{"formula": "Na3Sr3GaAs4", "sg": "P63mc", "xc": "r²SCAN+rVV10", "∂Eg/∂p [meV/GPa]": 3.8, "calculated band gap volume deformation potential [eV]": -0.14, "calculated hydrostatic deformation potential of the lowest direct gap (dE/d ln V) [eV]": -0.14, "B [GPa]": 37.8}
{"formula": "ScHf2TiN4", "sg": "P2/m", "xc": "r2SCAN", "dNN(Hf–N) [Å]": 2.22, "dNN(Ti–N) [Å]": 2.22, "dNN(Sc–N) [Å]": 2.23}
{"formula": "C12H8FN2O2V", "sg": "P-1", "xc": "r²SCAN+rVV10", "dNN(H–C) [Å]": 1.08, "dNN(N–C) [Å]": 1.32, "nearest-neighbour spacing d(C–C) [Å]": 1.36, "dNN(V–O) [Å]": 1.62, "dNN(V–F) [Å]": 1.81}
{"formula": "V2WIr3", "sg": "P4/mmm", "xc": "r2SCAN", "interband imaginary permittivity ε″ at 0.5 eV": 29, "interband imaginary permittivity ε″ at 0.75 eV": 18, "interband imaginary permittivity ε″ at 1 eV": 19, "interband imaginary permittivity ε″ at 1.25 eV": 25, "interband imaginary permittivity ε″ at 1.5 eV": 27, "interband imaginary permittivity ε″ at 2 eV": 30}